formula & symmetry & system & method & result \\
\hline
rhombohedral PbLa2BaO6 & R-3 & - & DFT-PBEsol & computed E_g (direct) 2.654 eV \\
IrCo5Ni4 & P3m1 & at 7.5 GPa & r2SCAN-L & net magnetic moment μ 1.14 Bohr magnetons per atom \\
rhombohedral SnCdPb2S4 & R3m & - & DFT (r2SCAN) & computed energy gap 0.70 eV \\
orthorhombic NiTaB & Cmcm & at 8 GPa & r2SCAN+rVV10 & computed energy gap 0.00 eV \\
orthorhombic In3Cr2Hf3 & Immm & FM ordering & DFT-PBEsol & a-axis lattice constant 4.288 Å; unit-cell parameter b 4.340 Å; cell parameter along the c axis 16.08 Å; volumetric mass density 10.92 g/cc; mean NN distance 2.809 Å \\
orthorhombic InHg2RbTe4 & I222 & - & hybrid DFT (HSE06) & formation energy from the elements -0.54 eV per atom \\
orthorhombic ordered SnS0.75Te0.25 & Amm2 & - & DFT-PBEsol & wavenumber of the lowest-lying optical phonon at the Brillouin zone centre (negative if imaginary) -62.09 cm⁻¹ \\
tetragonal CoCrCaC2 & I-4m2 & 120° spin spiral & DFT-PBEsol & a-axis lattice constant 3.486 Å; cell parameter along the c axis 9.834 Å; volumetric mass density 4.864 g/cc; mean NN distance 2.130 Å \\